Computed values

rev-vdW-DF2 run on LuSc₂In₂N₅ (lutetium scandium indium nitride) in Imm2, No. 44 (remark: doubtful: it includes the strain energy of another functional's geometry) finished: formation energy from the elements = -1.15 eV atom⁻¹
DFT-LDA run on KBiSe₂ (potassium bismuth selenide) in R3m, No. 160 finished: formation energy from the elements = -0.79 eV atom⁻¹
OFR2 run on NbNi5 in Cmmm (remark: doubtful: it includes the strain energy of another functional's geometry) finished: formation energy from the elements = -0.19 eV atom⁻¹
r2SCAN meta-GGA run on ScTaO₄ (scandium tantalum oxide) in P2₁/c, No. 14 finished: formation energy from the elements = -3.46 eV atom⁻¹